DFT results

AlNbO4 [P2_12_12, orthorhombic], (100) in-plane biaxial strain of +1%, no out-of-plane cell relaxation
functional: DSH
theoretical electronic band gap: 4.53 eV

Ag2CdGeS3Se [Cm, monoclinic]
functional: hybrid DFT (HSE06)
theoretical electronic band gap: 1.42 eV

PbHfS3 [R3c], -2.4% biaxial strain in the (0001) plane
functional: hybrid DFT (HSE06)
theoretical electronic band gap: 1.70 eV

Ta2IrAl3 [P6_3/mmc, hexagonal], P = 4 GPa
functional: TPSS
theoretical electronic band gap: 0.00 eV

Ru2MoAl7Co [Cm]
functional: AM05
theoretical electronic band gap: 0.00 eV

FePtGa2 [P4/mmm, tetragonal], using the FeNiGa2 cell parameters
functional: PBEsol+DMFT
theoretical electronic band gap: 0.00 eV

ZnSiO3 [R3c, rhombohedral]
functional: DFT (r2SCAN)
theoretical electronic band gap: 4.54 eV

Rh2O3(II)-type Fe2O3, (100) in-plane biaxial strain of -2.25%, no out-of-plane cell relaxation
functional: hybrid DFT (HSE06)
theoretical electronic band gap: 2.04 eV
expt.: Fe2O3 (α): band gap 2.2 eV (n-type)

layered LiNbO2, -3.6% uniaxial strain parallel to [11-20]
functional: DFT-PBEsol
theoretical electronic band gap: 1.46 eV

Rb3VCO8 [Cm, monoclinic]
functional: DFT (r2SCAN)
theoretical electronic band gap: 2.65 eV

Sr4Rh3P [Pmm2, orthorhombic]
functional: DFT (r2SCAN)
theoretical electronic band gap: 0.00 eV

In4Al2Sb3As3 [P-4m2, tetragonal], (001) plane strained biaxially by +2.4%
functional: M08-HX
theoretical electronic band gap: 2.47 eV